Relaxed structures from a DFT study of CH4 adsorbed on bare ZrN(100)

They can include metastable forms and reference structures, such as a clean host or a free molecule. Learned potentials proposed many of the starting structures, and made any amorphous part.

A slab (CH4N52Zr52), relaxed in r2SCAN+rVV10 with the first 52 atoms held:
109
Lattice="11.6696 0 0 0 11.6696 0 0 0 24" pbc="T T F"
N 0 0 5
Zr 2.244 0.449 5
N 4.488 0.898 5
Zr 6.732 1.347 5
N 8.977 1.795 5
Zr 11.221 2.244 5
N 1.795 2.693 5
Zr 4.04 3.142 5
N 6.284 3.591 5
Zr 8.528 4.04 5
N 10.772 4.488 5
Zr 1.347 4.937 5
N 3.591 5.386 5
Zr 5.835 5.835 5
N 8.079 6.284 5
Zr 10.323 6.732 5
N 0.898 7.181 5
Zr 3.142 7.63 5
N 5.386 8.079 5
Zr 7.63 8.528 5
N 9.874 8.977 5
Zr 0.449 9.425 5
N 2.693 9.874 5
Zr 4.937 10.323 5
N 7.181 10.772 5
Zr 9.425 11.221 5
Zr 0 0 7.289
N 2.244 0.449 7.289
Zr 4.488 0.898 7.289
N 6.732 1.347 7.289
Zr 8.977 1.795 7.289
N 11.221 2.244 7.289
Zr 1.795 2.693 7.289
N 4.04 3.142 7.289
Zr 6.284 3.591 7.289
N 8.528 4.04 7.289
Zr 10.772 4.488 7.289
N 1.347 4.937 7.289
Zr 3.591 5.386 7.289
N 5.835 5.835 7.289
Zr 8.079 6.284 7.289
N 10.323 6.732 7.289
Zr 0.898 7.181 7.289
N 3.142 7.63 7.289
Zr 5.386 8.079 7.289
N 7.63 8.528 7.289
Zr 9.874 8.977 7.289
N 0.449 9.425 7.289
Zr 2.693 9.874 7.289
N 4.937 10.323 7.289
Zr 7.181 10.772 7.289
N 9.425 11.221 7.289
N 0 0 9.61
Zr 2.244 0.448 9.581
N 4.489 0.897 9.61
Zr 6.733 1.347 9.58
N 8.977 1.793 9.613
Zr 11.22 2.244 9.58
N 1.795 2.693 9.61
Zr 4.04 3.142 9.58
N 6.284 3.591 9.61
Zr 8.528 4.04 9.58
N 10.772 4.49 9.613
Zr 1.346 4.937 9.581
N 3.591 5.386 9.61
Zr 5.835 5.835 9.581
N 8.079 6.284 9.61
Zr 10.322 6.738 9.586
N 0.897 7.181 9.61
Zr 3.141 7.631 9.58
N 5.388 8.079 9.613
Zr 7.635 8.529 9.584
N 9.874 8.977 9.6
Zr 0.444 9.424 9.585
N 2.691 9.874 9.612
Zr 4.938 10.323 9.58
N 7.181 10.772 9.61
Zr 9.427 11.215 9.586
Zr 0.002 0.001 11.775
Zr 4.488 0.898 11.776
Zr 8.976 1.797 11.778
Zr 1.795 2.693 11.776
Zr 6.284 3.59 11.776
Zr 10.772 4.487 11.778
Zr 3.591 5.386 11.776
Zr 8.077 6.282 11.775
Zr 0.9 7.182 11.775
Zr 5.385 8.079 11.777
Zr 9.874 8.977 11.792
Zr 2.694 9.874 11.777
Zr 7.179 10.772 11.775
N 2.244 0.449 11.916
N 6.732 1.347 11.915
N 11.221 2.245 11.917
N 4.04 3.142 11.916
N 8.527 4.039 11.917
N 1.347 4.937 11.915
N 5.834 5.834 11.916
N 10.324 6.729 11.915
N 3.142 7.63 11.917
N 7.627 8.527 11.914
N 0.453 9.427 11.916
N 4.937 10.323 11.917
N 9.424 11.224 11.915
H 10.052 8.085 14.212
H 9.689 9.871 14.211
C 9.791 8.963 14.815
H 8.844 8.771 15.315
H 10.584 9.124 15.542

A slab (CH4N52Zr52), relaxed in rev-vdW-DF2 with the first 52 atoms held:
109
Lattice="11.6754 0 0 0 11.6754 0 0 0 24.012" pbc="T T F"
N 0 0 5.003
Zr 2.245 0.449 5.003
N 4.49 0.898 5.003
Zr 6.735 1.348 5.003
N 8.982 1.796 5.003
Zr 11.227 2.245 5.003
N 1.796 2.694 5.003
Zr 4.042 3.144 5.003
N 6.287 3.593 5.003
Zr 8.532 4.042 5.003
N 10.777 4.49 5.003
Zr 1.348 4.939 5.003
N 3.593 5.389 5.003
Zr 5.838 5.838 5.003
N 8.083 6.287 5.003
Zr 10.328 6.735 5.003
N 0.898 7.185 5.003
Zr 3.144 7.634 5.003
N 5.389 8.083 5.003
Zr 7.634 8.532 5.003
N 9.879 8.982 5.003
Zr 0.449 9.43 5.003
N 2.694 9.879 5.003
Zr 4.939 10.328 5.003
N 7.185 10.777 5.003
Zr 9.43 11.227 5.003
Zr 0 0 7.293
N 2.245 0.449 7.293
Zr 4.49 0.898 7.293
N 6.735 1.348 7.293
Zr 8.982 1.796 7.293
N 11.227 2.245 7.293
Zr 1.796 2.694 7.293
N 4.042 3.144 7.293
Zr 6.287 3.593 7.293
N 8.532 4.042 7.293
Zr 10.777 4.49 7.293
N 1.348 4.939 7.293
Zr 3.593 5.389 7.293
N 5.838 5.838 7.293
Zr 8.083 6.287 7.293
N 10.328 6.735 7.293
Zr 0.898 7.185 7.293
N 3.144 7.634 7.293
Zr 5.389 8.083 7.293
N 7.634 8.532 7.293
Zr 9.879 8.982 7.293
N 0.449 9.43 7.293
Zr 2.694 9.879 7.293
N 4.939 10.328 7.293
Zr 7.185 10.777 7.293
N 9.43 11.227 7.293
N 0 0 9.615
Zr 2.246 0.449 9.582
N 4.491 0.898 9.616
Zr 6.736 1.348 9.582
N 8.981 1.795 9.618
Zr 11.226 2.245 9.582
N 1.796 2.694 9.616
Zr 4.042 3.143 9.582
N 6.287 3.593 9.616
Zr 8.533 4.042 9.582
N 10.777 4.492 9.618
Zr 1.347 4.939 9.583
N 3.592 5.389 9.616
Zr 5.838 5.838 9.583
N 8.083 6.287 9.615
Zr 10.327 6.74 9.586
N 0.898 7.184 9.615
Zr 3.143 7.634 9.582
N 5.39 8.083 9.618
Zr 7.638 8.533 9.587
N 9.879 8.981 9.605
Zr 0.444 9.429 9.587
N 2.692 9.879 9.618
Zr 4.94 10.328 9.582
N 7.185 10.778 9.615
Zr 9.431 11.222 9.586
Zr 0 0.003 11.781
Zr 4.49 0.898 11.783
Zr 8.981 1.797 11.784
Zr 1.796 2.695 11.783
Zr 6.287 3.592 11.783
Zr 10.777 4.49 11.784
Zr 3.593 5.389 11.783
Zr 8.083 6.284 11.781
Zr 0.9 7.183 11.781
Zr 5.387 8.083 11.784
Zr 9.879 8.981 11.794
Zr 2.696 9.879 11.784
Zr 7.183 10.779 11.781
N 2.246 0.45 11.916
N 6.735 1.348 11.916
N 11.227 2.246 11.917
N 4.042 3.143 11.916
N 8.532 4.041 11.917
N 1.348 4.939 11.916
N 5.837 5.837 11.916
N 10.329 6.733 11.916
N 3.144 7.634 11.917
N 7.631 8.531 11.917
N 0.452 9.431 11.917
N 4.939 10.329 11.917
N 9.429 11.229 11.916
H 8.981 8.798 14.266
H 10.777 9.168 14.266
C 9.879 8.981 14.88
H 10.062 8.097 15.502
H 9.698 9.862 15.507

A slab (CH4N52Zr52), relaxed in vdW-DF2 with the first 52 atoms held:
109
Lattice="11.9497 0 0 0 11.9497 0 0 0 24.576" pbc="T T F"
N 0 0 5.12
Zr 2.298 0.46 5.12
N 4.596 0.92 5.12
Zr 6.894 1.379 5.12
N 9.192 1.838 5.12
Zr 11.49 2.298 5.12
N 1.838 2.758 5.12
Zr 4.137 3.217 5.12
N 6.435 3.677 5.12
Zr 8.733 4.137 5.12
N 11.03 4.596 5.12
Zr 1.379 5.056 5.12
N 3.677 5.515 5.12
Zr 5.975 5.975 5.12
N 8.273 6.435 5.12
Zr 10.571 6.894 5.12
N 0.92 7.353 5.12
Zr 3.217 7.813 5.12
N 5.515 8.273 5.12
Zr 7.813 8.733 5.12
N 10.111 9.192 5.12
Zr 0.46 9.651 5.12
N 2.758 10.111 5.12
Zr 5.056 10.571 5.12
N 7.353 11.03 5.12
Zr 9.651 11.49 5.12
Zr 0 0 7.464
N 2.298 0.46 7.464
Zr 4.596 0.92 7.464
N 6.894 1.379 7.464
Zr 9.192 1.838 7.464
N 11.49 2.298 7.464
Zr 1.838 2.758 7.464
N 4.137 3.217 7.464
Zr 6.435 3.677 7.464
N 8.733 4.137 7.464
Zr 11.03 4.596 7.464
N 1.379 5.056 7.464
Zr 3.677 5.515 7.464
N 5.975 5.975 7.464
Zr 8.273 6.435 7.464
N 10.571 6.894 7.464
Zr 0.92 7.353 7.464
N 3.217 7.813 7.464
Zr 5.515 8.273 7.464
N 7.813 8.733 7.464
Zr 10.111 9.192 7.464
N 0.46 9.651 7.464
Zr 2.758 10.111 7.464
N 5.056 10.571 7.464
Zr 7.353 11.03 7.464
N 9.651 11.49 7.464
Zr 2.299 0.459 9.813
Zr 6.894 1.379 9.813
Zr 11.49 2.298 9.812
Zr 4.136 3.217 9.813
Zr 8.733 4.137 9.812
Zr 1.379 5.055 9.813
Zr 5.975 5.975 9.813
Zr 10.57 6.897 9.816
Zr 3.217 7.814 9.812
Zr 7.816 8.733 9.817
N 10.111 9.192 9.846
Zr 0.456 9.651 9.817
Zr 5.056 10.57 9.812
Zr 9.652 11.487 9.816
N 0.001 0 9.859
N 4.596 0.919 9.86
N 9.192 1.837 9.863
N 1.838 2.757 9.86
N 6.435 3.677 9.86
N 11.03 4.597 9.863
N 3.677 5.516 9.86
N 8.272 6.434 9.859
N 0.92 7.353 9.859
N 5.517 8.273 9.864
N 2.756 10.111 9.864
N 7.353 11.031 9.859
Zr 0 0.003 12.074
Zr 4.595 0.919 12.077
Zr 9.192 1.839 12.079
Zr 1.839 2.758 12.077
Zr 6.434 3.676 12.077
Zr 11.031 4.595 12.079
Zr 3.678 5.515 12.077
Zr 8.273 6.432 12.074
Zr 0.921 7.352 12.074
Zr 5.514 8.273 12.079
Zr 10.111 9.192 12.076
Zr 2.759 10.111 12.079
Zr 7.352 11.032 12.074
N 2.299 0.46 12.183
N 6.894 1.379 12.183
N 11.491 2.299 12.184
N 4.136 3.217 12.184
N 8.732 4.136 12.184
N 1.379 5.055 12.183
N 5.975 5.974 12.183
N 10.572 6.893 12.185
N 3.218 7.813 12.184
N 7.813 8.732 12.187
N 0.46 9.652 12.187
N 5.055 10.571 12.184
N 9.651 11.492 12.185
H 9.227 9.02 14.792
H 11 9.362 14.792
C 10.115 9.182 15.409
H 10.286 8.294 16.017
H 9.948 10.051 16.044
